| Compound | Space group | Method | E(VB) − E(VB−1) [eV] |
|---|---|---|---|
| rhombohedral calcium metagermanate | #148 | r²SCAN | 0.07 |
| monoclinic C6H8N2O4S | #11 | r2SCAN+rVV10 | 0.16 |